{"compound": "BaPd2SbP", "space_group": "I4/mmm", "method": "r2SCAN", "real part of the dielectric constant at a wavelength of 633 nm": 0.76, "imaginary relative permittivity (2nk) at 633 nm": 10}
{"compound": "Mg-Ag-Au-Zn compound Mg3Ag3AuZn2", "space_group": "P-62m", "method": "r2SCAN", "real part of the dielectric constant at a wavelength of 633 nm": -18, "imaginary relative permittivity (2nk) at 633 nm": 13}
{"compound": "Y-Ru-Ag compound Y2RuAg", "space_group": "Fm-3m", "method": "r2SCAN", "real part of the dielectric constant at a wavelength of 633 nm": -4.5, "imaginary relative permittivity (2nk) at 633 nm": 15}
{"compound": "Ba-Pt-Sn-Bi compound Ba2Pt4Sn3Bi", "space_group": "P-4m2", "method": "r2SCAN", "real part of the dielectric constant at a wavelength of 633 nm": -8.9, "imaginary relative permittivity (2nk) at 633 nm": 15}
{"compound": "Y-Ir-Cu-Ga compound Y2Ir4CuGa3", "space_group": "P-4m2", "method": "r2SCAN", "real part of the dielectric constant at a wavelength of 633 nm": -1.7, "imaginary relative permittivity (2nk) at 633 nm": 21}
{"compound": "Sc-Hf-Zr compound Sc2Hf5Zr5", "space_group": "C2/m", "method": "r2SCAN", "real part of the dielectric constant at a wavelength of 633 nm": -5.8, "imaginary relative permittivity (2nk) at 633 nm": 16}
{"compound": "Mg-Rh-Pd-In compound Mg3RhPd2In3", "space_group": "P-62m", "method": "r2SCAN", "real part of the dielectric constant at a wavelength of 633 nm": -9.1, "imaginary relative permittivity (2nk) at 633 nm": 13}
{"compound": "HfPTe", "space_group": "Immm", "method": "r2SCAN", "real part of the dielectric constant at a wavelength of 633 nm": 12, "imaginary relative permittivity (2nk) at 633 nm": 9.4}
{"compound": "Zr4SnC2P", "space_group": "P-6m2", "method": "r2SCAN", "real part of the dielectric constant at a wavelength of 633 nm": 0.02, "imaginary relative permittivity (2nk) at 633 nm": 21}
{"compound": "Mg2InSn3", "space_group": "P4/mmm", "method": "r2SCAN", "real part of the dielectric constant at a wavelength of 633 nm": -39, "imaginary relative permittivity (2nk) at 633 nm": 27}
{"compound": "Zr-Ni-Cu-Ga compound ZrNiCuGa", "space_group": "F-43m", "method": "r2SCAN", "real part of the dielectric constant at a wavelength of 633 nm": 2.5, "imaginary relative permittivity (2nk) at 633 nm": 16}
{"compound": "Cu6Zn3Ga2", "space_group": "C2/m", "method": "r2SCAN", "real part of the dielectric constant at a wavelength of 633 nm": -14, "imaginary relative permittivity (2nk) at 633 nm": 20}
{"compound": "LaRhPO", "space_group": "P4/nmm", "method": "r2SCAN", "real part of the dielectric constant at a wavelength of 633 nm": 11, "imaginary relative permittivity (2nk) at 633 nm": 5.8}
{"compound": "o-MoRuP", "method": "r2SCAN", "real part of the dielectric constant at a wavelength of 633 nm": 13, "imaginary relative permittivity (2nk) at 633 nm": 33}
{"compound": "hafnium titanium nickel germanide (Hf2TiNi4Ge4)", "space_group": "Immm", "method": "r2SCAN", "real part of the dielectric constant at a wavelength of 633 nm": 4.8, "imaginary relative permittivity (2nk) at 633 nm": 22}
{"compound": "zirconium palladium telluride (Zr6PdTe2)", "space_group": "P-62m", "method": "r2SCAN", "real part of the dielectric constant at a wavelength of 633 nm": 1.1, "imaginary relative permittivity (2nk) at 633 nm": 23}
{"compound": "AgTe2Se3", "space_group": "I4/mmm", "method": "r2SCAN+rVV10", "real part of the dielectric constant at a wavelength of 633 nm": -15, "imaginary relative permittivity (2nk) at 633 nm": 8.9}
{"compound": "barium palladium tin silicide (Ba2Pd6SnSi)", "space_group": "C2/m", "method": "r2SCAN", "real part of the dielectric constant at a wavelength of 633 nm": 1.5, "imaginary relative permittivity (2nk) at 633 nm": 18}
{"compound": "Y-Cu-Au-Zn compound Y4Cu2AuZn", "space_group": "R-3m", "method": "r2SCAN", "real part of the dielectric constant at a wavelength of 633 nm": -2.0, "imaginary relative permittivity (2nk) at 633 nm": 8.6}
{"compound": "zirconium chromium silicide (ZrCrSi)", "space_group": "I4/mmm", "method": "r2SCAN", "real part of the dielectric constant at a wavelength of 633 nm": 0.65, "imaginary relative permittivity (2nk) at 633 nm": 22}
{"compound": "scandium titanium phosphide (ScTi2P)", "space_group": "Cmcm", "method": "r2SCAN", "real part of the dielectric constant at a wavelength of 633 nm": 0.58, "imaginary relative permittivity (2nk) at 633 nm": 17}
{"compound": "Ca2MgPd5Ga2", "space_group": "P4/mbm", "method": "r2SCAN", "real part of the dielectric constant at a wavelength of 633 nm": -8.2, "imaginary relative permittivity (2nk) at 633 nm": 10}
{"compound": "Sc4GaC2S", "space_group": "P-6m2", "method": "r2SCAN", "real part of the dielectric constant at a wavelength of 633 nm": 5.2, "imaginary relative permittivity (2nk) at 633 nm": 11}
{"compound": "Ba-Ca-Ag compound BaCaAg2", "space_group": "P4/mmm", "method": "r2SCAN", "real part of the dielectric constant at a wavelength of 633 nm": 0.96, "imaginary relative permittivity (2nk) at 633 nm": 11}